Computed values

Q: What does HSE06+D3 give for a 2D sheet of ordered HfS1.5Se0.5 [Pm, #6] (1 layer thick)?
A: The valence band maximum below the vacuum level is 6.60 eV.